DFT results

formula & space group & method & E_form [eV per atom] \\
\hline
uranium niobium boride UNb2B4 & Immm & r2SCAN & -0.5 \\